| Formula | Case | Theory | Remark | Result |
|---|---|---|---|---|
| O adsorbed on Ir(111) | weakest-bound O at 10.3 atoms/nm² (6/cell), most stable site, others still adsorbed | rev-vdW-DF2 | - | largest atomic displacement in the host lattice caused by all the cell's oxygen atoms together 0.09 angstrom; E_strain of the host lattice (whole cell, due to all O atoms) 0.44 eV |
| transition-state structure for N diffusing into the Rh(110) slab | nitrogen coverage 1.6 nm⁻², connecting the most favorable sites at most 2.15 Å and 2.15–4.3 Å beneath the surface | rev-vdW-DF2 | run without spin, though it may be magnetic | greatest distance moved by a host atom 0.57 angstrom; lattice distortion energy of the host 1.58 eV |
| N adsorbed on Cu(100) | 1.7 N atoms per nm², energetically preferred site | rev-vdW-DF2 | - | greatest distance moved by a host atom 0.13 angstrom; lattice distortion energy of the host 0.12 eV |